Calculated properties

## orthorhombic Li2Ag2Sn2Sb3As (Fmm2)
r2SCAN results
remark: doubtful: it includes the strain energy of another functional's geometry
enthalpy of mixing ΔH_mix from the P-4m2 end members LiAgSnSb2 and LiAgSnAs2: 4.852 meV/atom

## orthorhombic LiAgSnSbAs (Pmm2)
LDA results
remark: doubtful: it includes the strain energy of another functional's geometry
enthalpy of mixing ΔH_mix from the P-4m2 end members LiAgSnSb2 and LiAgSnAs2: 9.340 meV/atom